{"compound": "Sr4La2Sb3O2", "space_group": "No. 139", "method": "r2SCAN+rVV10", "remark": "metallic, and in good metals electrons carry most of the heat", "K/G": 1.74, "P-wave velocity V_P [km s⁻¹]": 4.15, "shear sound velocity [km s⁻¹]": 2.36, "mean sound speed [km s⁻¹]": 2.63, "θ_Debye [K]": 255, "κ_min [W m⁻¹ K⁻¹]": 0.52}
{"compound": "Rh3PdB2", "space_group": "No. 6", "method": "r2SCAN", "remark": "metallic, and in good metals electrons carry most of the heat", "K/G": 4.43, "P-wave velocity V_P [km s⁻¹]": 5.51, "shear sound velocity [km s⁻¹]": 2.30, "mean sound speed [km s⁻¹]": 2.60, "θ_Debye [K]": 337, "κ_min [W m⁻¹ K⁻¹]": 1.1}
{"compound": "BaAu3Al4", "space_group": "No. 123", "method": "r2SCAN", "remark": "metallic, and in good metals electrons carry most of the heat", "K/G": 2.22, "P-wave velocity V_P [km s⁻¹]": 3.83, "shear sound velocity [km s⁻¹]": 2.03, "mean sound speed [km s⁻¹]": 2.27, "θ_Debye [K]": 245, "κ_min [W m⁻¹ K⁻¹]": 0.58}
{"compound": "YGa6Al", "space_group": "No. 123", "method": "r2SCAN", "remark": "metallic, and in good metals electrons carry most of the heat", "K/G": 3.22, "P-wave velocity V_P [km s⁻¹]": 4.00, "shear sound velocity [km s⁻¹]": 1.87, "mean sound speed [km s⁻¹]": 2.11, "θ_Debye [K]": 238, "κ_min [W m⁻¹ K⁻¹]": 0.62}
{"compound": "MnPdZn2", "space_group": "No. 139", "method": "r2SCAN", "remark": "metallic, and in good metals electrons carry most of the heat", "K/G": 2.41, "P-wave velocity V_P [km s⁻¹]": 4.78, "shear sound velocity [km s⁻¹]": 2.47, "mean sound speed [km s⁻¹]": 2.76, "θ_Debye [K]": 340, "κ_min [W m⁻¹ K⁻¹]": 0.92}
{"compound": "K4Mg3VF12", "space_group": "No. 229", "method": "r2SCAN+U", "K/G": 1.65, "P-wave velocity V_P [km s⁻¹]": 6.59, "shear sound velocity [km s⁻¹]": 3.82, "mean sound speed [km s⁻¹]": 4.24, "θ_Debye [K]": 537, "κ_min [W m⁻¹ K⁻¹]": 1.4}
{"compound": "Ni4Cu3", "space_group": "No. 139", "method": "r2SCAN", "remark": "metallic, and in good metals electrons carry most of the heat", "K/G": 2.35, "P-wave velocity V_P [km s⁻¹]": 5.70, "shear sound velocity [km s⁻¹]": 2.97, "mean sound speed [km s⁻¹]": 3.33, "θ_Debye [K]": 447, "κ_min [W m⁻¹ K⁻¹]": 1.3}
{"compound": "Mg4Ag3Ge", "space_group": "No. 166", "method": "r2SCAN", "remark": "metallic, and in good metals electrons carry most of the heat", "K/G": 2.86, "P-wave velocity V_P [km s⁻¹]": 4.18, "shear sound velocity [km s⁻¹]": 2.04, "mean sound speed [km s⁻¹]": 2.29, "θ_Debye [K]": 259, "κ_min [W m⁻¹ K⁻¹]": 0.66}
{"compound": "Tl2Ba2O5", "space_group": "No. 62", "method": "r2SCAN", "K/G": 2.68, "P-wave velocity V_P [km s⁻¹]": 3.93, "shear sound velocity [km s⁻¹]": 1.96, "mean sound speed [km s⁻¹]": 2.20, "θ_Debye [K]": 248, "κ_min [W m⁻¹ K⁻¹]": 0.63}
{"compound": "Zr4CuZn", "space_group": "No. 123", "method": "r2SCAN", "remark": "metallic, and in good metals electrons carry most of the heat", "K/G": 2.49, "P-wave velocity V_P [km s⁻¹]": 4.92, "shear sound velocity [km s⁻¹]": 2.52, "mean sound speed [km s⁻¹]": 2.82, "θ_Debye [K]": 310, "κ_min [W m⁻¹ K⁻¹]": 0.76}
{"compound": "Cu5AgAu6", "space_group": "No. 71", "method": "r2SCAN", "remark": "metallic, and in good metals electrons carry most of the heat", "K/G": 5.28, "P-wave velocity V_P [km s⁻¹]": 3.58, "shear sound velocity [km s⁻¹]": 1.39, "mean sound speed [km s⁻¹]": 1.58, "θ_Debye [K]": 190, "κ_min [W m⁻¹ K⁻¹]": 0.58}
{"compound": "LaYNi10", "space_group": "No. 47", "method": "r2SCAN", "remark": "metallic, and in good metals electrons carry most of the heat", "K/G": 2.24, "P-wave velocity V_P [km s⁻¹]": 5.47, "shear sound velocity [km s⁻¹]": 2.89, "mean sound speed [km s⁻¹]": 3.23, "θ_Debye [K]": 403, "κ_min [W m⁻¹ K⁻¹]": 1.1}